crystal & symmetry & case & functional & remark & electronic density of states near the Fermi level (within about 0.4 eV) [states/eV per atom] \\
\hline
HfN$_{2}$Ti & P4/mmm & Zr$_\text{Hf}$, dopant: Zr, 12.5% & GGA-PBEsol & - & 0.389 \\
NbSi2C3 & I-4m2 & neutral C vacancy (next to 2 Nb and 2 Si), 30-atom cell & r²SCAN & doubtful & 0.279 \\
C$_{4}$NbTa$_{3}$ & Pmmm & Nb$_\text{Ta}^{×}$ (site 1 of 2), 32-site supercell & GGA-PBEsol & - & 0.324 \\
NZr$_{2}$ & P4$_{2}$/mnm & - & r²SCAN+rVV10 & - & 0.459 \\
AlN$_{2}$Nb & R$\bar{3}$m & V$_\text{Nb}^{×}$, 28-site supercell & revTPSS & - & 0.245 \\
ZrWN2 & P-6 & - & GGA-PBEsol & - & 0.145 \\
CuO & P42/mmc & Li substituting for Cu, 1 in 16 & GGA-PBE & - & 0.541 \\
C15 Mo$_{2}$Zr & Fd$\bar{3}$m & Y$_\text{Zr}$, 1 in every 8 substituted & WC & - & 0.682 \\